DFT results

[DFT (r2SCAN)] Zn2MnS3 (Cc), for T = 300 K: cubic forces at classical thermal displacements percent of harmonic = 21, four phonon percent of heat carrying phonons scattering = 22
[DFT (r2SCAN)] Li2Ta4O11 (R-3c): mean phonon frequency (Li) = 265 cm-1, mean phonon frequency (Ta) = 178 cm-1, mean phonon frequency (O) = 461 cm-1
[DFT (r2SCAN)] kesterite Ag2ZnSnS4: band gap's slope at 300 K (by vibrations at a fixed lattice) = -0.11 meV/K, band gap's zero point shift (by vibrations at a fixed lattice) = -67 meV, band gap's shift at 300 K (by vibrations at a fixed lattice) = -73 meV
[DFT (r2SCAN)] Mg3Ta2Al18 (Fd-3m): mean linear thermal expansion at 300 K = 13.3 ppm/K, mean linear thermal expansion from 300 to 1000 K = 14.3 ppm/K, fully quasi harmonic thermal expansion at 300 K = 14.2 ppm/K, mean Gruneisen parameter at 300 K = 1.68, thermal pressure at 300 K = 3.6 MPa/K, zero point swelling = 0.69 % of volume
[DFT (r2SCAN)] Na2ZnGe2S6 (Cc), at 300 K: frequency below which heat is carried in 100 nm grains (50%) = 32 cm-1, frequency below which heat is carried in 100 nm grains (90%) = 147 cm-1
[r2SCAN+SOC] AgP2 (P21/c) (remark: The undoped crystal's own electrons and holes change the coefficient by 10 μV/K or more up to 10¹⁸ per cm³ at 900 K, and the second set's often at heavier doping and lower temperature too. Those values hang on the gap, and on giving electrons and holes the same relaxation time. r2SCAN usually makes a gap too narrow. HSE06 gives these bands a gap of 1.23 eV): undoped conductivity over relaxation time (600 K) = 0.0019 ×10¹⁸ per Ω m s, undoped conductivity over relaxation time (900 K) = 0.052 ×10¹⁸ per Ω m s
[r2SCAN+rVV10] moncheite (PtTe2), for T = 600 K (remark: metallic, and in good metals electrons carry most of the heat; by r2SCAN, their part is 22 W/(m K) at 300 K; the lattice part leaves out scattering by electrons, so may be too high): lattice thermal conductivity = 6.2 W/(m K), isotopically pure lattice thermal conductivity = 6.3 W/(m K), lattice thermal conductivity in 100 nm grains = 4.7 W/(m K), lattice thermal diffusivity = 3.8 mm²/s, isochoric heat capacity = 1.64 MJ/(m³ K), heat capacity weighted anharmonic linewidth percent of frequency = 1.2
[r2SCAN+SOC] Ag2MgSiS4 (I-4), free holes: Seebeck coefficient at 300 K (doping 1e+18 per cm³) = 644 μV/K, Seebeck coefficient at 300 K (doping 1e+19 per cm³) = 447 μV/K, Seebeck coefficient at 300 K (doping 1e+20 per cm³) = 258 μV/K, Seebeck coefficient at 300 K (doping 1e+21 per cm³) = 111 μV/K